Computed values

Au(001)–TiO$_2$(001) (anatase structure) interface by r2SCAN+rVV10 → equilibrium interfacial distance d$_0$ 2.15 Å
AgMg(110)–Hf-terminated SrHfO$_3$(101) (orthorhombic perovskite structure) interface by r2SCAN+rVV10 → equilibrium interfacial distance d$_0$ 2.12 Å
Ni(111) on LaOCl(001) (matlockite structure) by r2SCAN+rVV10 → equilibrium interfacial distance d$_0$ 2.18 Å
Ni(111)–La-terminated La$_2$SiO$_5$(010) (X1 oxyorthosilicate structure) interface by r2SCAN+rVV10 → equilibrium interfacial distance d$_0$ 1.54 Å
In(101)–HfO$_2$(100) (polar orthorhombic hafnia structure) interface by r2SCAN+rVV10 → equilibrium interfacial distance d$_0$ 2.29 Å
Ni(001)–Ti-terminated CaTiO$_3$(010) (orthorhombic perovskite structure) interface by r2SCAN+rVV10 → equilibrium interfacial distance d$_0$ 1.62 Å
RuAl(110)–ScPO$_4$(100) (zircon structure) interface by r2SCAN+rVV10 → equilibrium interfacial distance d$_0$ 2.15 Å
Rh(111)–LaInO$_3$(001) (orthorhombic perovskite structure) interface by r2SCAN+rVV10 → equilibrium interfacial distance d$_0$ 1.73 Å
Li(110) on PbO(001) (litharge structure) by r2SCAN+rVV10 → equilibrium interfacial distance d$_0$ 2.99 Å
Au(111)–MoO$_3$(100) (molybdite structure) interface by r2SCAN+rVV10 → equilibrium interfacial distance d$_0$ 2.65 Å
TiN(001)–CaZrO$_3$(001) (orthorhombic perovskite structure) interface by r2SCAN+rVV10 → equilibrium interfacial distance d$_0$ 2.06 Å
Rh(001)–LaAlO$_3$(11$\bar{2}$0) (rhombohedral perovskite structure) interface by r2SCAN+rVV10 → equilibrium interfacial distance d$_0$ 1.75 Å
Ag(001)–CaMoO$_4$(001) (scheelite structure) interface by r2SCAN+rVV10 → equilibrium interfacial distance d$_0$ 2.38 Å
Rh(001)–In$_2$O$_3$(0001) (corundum structure) interface by r2SCAN+rVV10 → equilibrium interfacial distance d$_0$ 1.96 Å
Fe(110)–Bi$_2$O$_3$($\bar{1}$01) (bismite structure) interface by r2SCAN+rVV10 → equilibrium interfacial distance d$_0$ 1.42 Å
Ca(111)–Si-terminated CoSi(111) (FeSi structure) interface by r2SCAN+rVV10 → equilibrium interfacial distance d$_0$ 1.47 Å
Ir(001)–ZrSiO$_4$(100) (zircon structure) interface by r2SCAN+rVV10 → equilibrium interfacial distance d$_0$ 1.92 Å
Ni(001)–B$_2$O$_3$(01$\bar{1}$1) (trigonal boria structure) interface by r2SCAN+rVV10 → equilibrium interfacial distance d$_0$ 1.89 Å
Cu$_3$Au(111)–LaInO$_3$(100) (orthorhombic perovskite structure) interface by r2SCAN+rVV10 → equilibrium interfacial distance d$_0$ 2.05 Å
Fe(110) on Mo2C(101) (ζ-Fe2N structure) by r2SCAN+rVV10 → equilibrium interfacial distance d$_0$ 1.52 Å
Cu(001)–TiO$_2$(101) (rutile structure) interface by r2SCAN+rVV10 → equilibrium interfacial distance d$_0$ 1.73 Å
Pd(001)–Ga$_2$O$_3$(01$\bar{1}$2) (corundum structure) interface by r2SCAN+rVV10 → equilibrium interfacial distance d$_0$ 1.94 Å
Ni(001) on Si3N4(10−10) (α-silicon nitride structure) by r2SCAN+rVV10 → equilibrium interfacial distance d$_0$ 1.61 Å
Ir(111)–TaN-terminated Ta$_2$N($\bar{1}$2$\bar{1}$1) (ε-Fe2N structure) interface by r2SCAN+rVV10 → equilibrium interfacial distance d$_0$ 2.19 Å
Al(001)–SrVO$_3$(110) (cubic perovskite structure) interface by r2SCAN+rVV10 → equilibrium interfacial distance d$_0$ 1.37 Å
Rh(001)–Bi$_2$O$_3$($\bar{1}$01) (bismite structure) interface by r2SCAN+rVV10 → equilibrium interfacial distance d$_0$ 1.98 Å
Sb(0001)–Al-terminated Nb$_2$AlC(0001) (211 MAX structure) interface by r2SCAN+rVV10 → equilibrium interfacial distance d$_0$ 2.44 Å
Cu(001) on Sr-ended SrZrO3(101) (orthorhombic perovskite structure) by r2SCAN+rVV10 → equilibrium interfacial distance d$_0$ 2.30 Å
CuAu(101) on AlN(11−20) (wurtzite structure) by r2SCAN+rVV10 → equilibrium interfacial distance d$_0$ 2.11 Å
Rh(001) on V-ended SrVO3(001) (cubic perovskite structure) by r2SCAN+rVV10 → equilibrium interfacial distance d$_0$ 1.95 Å
Pt(111)–MgTiO$_3$(10$\bar{1}$4) (ilmenite structure) interface by r2SCAN+rVV10 → equilibrium interfacial distance d$_0$ 1.85 Å
Cu(111)–NaCl(110) (rock salt structure) interface by r2SCAN+rVV10 → equilibrium interfacial distance d$_0$ 2.62 Å